{"formula": "gas-phase dissociative electron attachment e⁻ + ZnH(hmds) → ZnH⁻ + hmds", "case": "hmds: bis(trimethylsilyl)amido", "xc": "ωB97M-V//ωB97X-D3(BJ)", "remark": "not checked against measurements", "thermodynamic threshold energy at 0 K [eV]": 3.21}
{"formula": "gas-phase dissociative electron attachment e⁻ + Ni(OH)(Me-amd) → Ni(Me-amd)⁻ (rearranged) + OH", "case": "Me-amd: N,N'-dimethylacetamidinato", "xc": "PBE0-D3(BJ)//ωB97X-D3(BJ)", "remark": "not checked against measurements; lacks the spin-orbit correction", "thermodynamic threshold energy at 0 K [eV]": 3.40}
{"formula": "gas-phase dissociative ionization e⁻ + Ru(MeCp)H → Ru(MeCp) + H⁺ + 2 e⁻", "xc": "r²SCAN-D4//ωB97X-D3(BJ)", "remark": "not checked against measurements", "thermodynamic threshold energy at 0 K [eV]": 16.89}
{"formula": "gas-phase dissociative ionization e⁻ + TiCl3(NHtBu) → TiCl2(NHtBu)⁺ (rearranged) + Cl + 2 e⁻", "xc": "ωB97M-V//ωB97X-D3(BJ)", "remark": "not checked against measurements", "thermodynamic threshold energy at 0 K [eV]": 11.49}
{"formula": "gas-phase dissociative ionization e⁻ + tBu-amd → (CH3)3CNCNC(CH3)3 + CH3⁺ + 2 e⁻", "case": "parent molecule: the neutral radical of the N,N'-di-tert-butylacetamidinato ligand", "xc": "r²SCAN-D4//ωB97X-D3(BJ)", "remark": "not checked against measurements", "thermodynamic threshold energy at 0 K [eV]": 10.65}
{"formula": "gas-phase dissociative electron attachment e⁻ + TiCl(OMe)2 → TiCl(OMe) + OCH3⁻", "xc": "PBE0-D3(BJ)//ωB97X-D3(BJ)", "remark": "not checked against measurements", "thermodynamic threshold energy at 0 K [eV]": 3.05}
{"formula": "the gas-phase dissociative ionization e⁻ + WO2Et2 → WO2Et + C2H5⁺ + 2 e⁻", "xc": "r²SCAN-D4//ωB97X-D3(BJ)", "remark": "not checked against measurements", "thermodynamic threshold energy at 0 K [eV]": 11.32}
{"formula": "gas-phase dissociative ionization e⁻ + ZrCl(OMe)3 → Zr(OMe)3 + Cl⁺ + 2 e⁻", "xc": "r²SCAN-D4//ωB97X-D3(BJ)", "remark": "not checked against measurements", "thermodynamic threshold energy at 0 K [eV]": 18.20}
{"formula": "gas-phase ion-pair formation e⁻ + TaMeCl4 → TaCl4⁺ + CH3⁻ + e⁻", "xc": "r²SCAN-D4//ωB97X-D3(BJ)", "remark": "not checked against measurements", "thermodynamic threshold energy at 0 K [eV]": 9.41}
{"formula": "the gas-phase ion-pair formation e⁻ + MoMeCl4 → MoMeCl3⁺ + Cl⁻ + e⁻", "xc": "PBE0-D3(BJ)//ωB97X-D3(BJ)", "remark": "not checked against measurements", "thermodynamic threshold energy at 0 K [eV]": 7.00}
{"formula": "gas-phase negative ion formation via e⁻ + CF2ClI → CF2Cl⁻ + I", "xc": "r²SCAN-D4//ωB97X-D3(BJ)", "remark": "not checked against measurements", "thermodynamic threshold energy at 0 K [eV]": 0.07}
{"formula": "gas-phase electron-impact dissociative ionization GeH2I + e⁻ → I⁺ + GeH2 + 2e⁻", "xc": "ωB97M-V//ωB97X-D3(BJ)", "remark": "not checked against measurements", "thermodynamic threshold energy at 0 K [eV]": 12.02}
{"formula": "gas-phase dissociative electron attachment e⁻ + TaEtCl3 → TaCl3 + C2H5⁻", "xc": "r²SCAN-D4//ωB97X-D3(BJ)", "remark": "not checked against measurements; a ground state's spin is unsure", "thermodynamic threshold energy at 0 K [eV]": 3.01}
{"formula": "gas-phase dissociative electron attachment e⁻ + TiCl4(NMe3) → TiCl4⁻ + NMe3", "xc": "ωB97M-V//ωB97X-D3(BJ)", "remark": "not checked against measurements", "thermodynamic threshold energy at 0 K [eV]": -2.38}
{"formula": "dissociative electron capture by gaseous TaI2 to give TaI + I⁻", "xc": "PBE0-D3(BJ)//ωB97X-D3(BJ)", "remark": "not checked against measurements; a ground state's spin is unsure", "thermodynamic threshold energy at 0 K [eV]": 0.97}
{"formula": "dissociative electron capture by gaseous SiF3(NiPr2) to give SiF2(NiPr2) + F⁻", "xc": "r²SCAN-D4//ωB97X-D3(BJ)", "remark": "not checked against measurements", "thermodynamic threshold energy at 0 K [eV]": 3.54}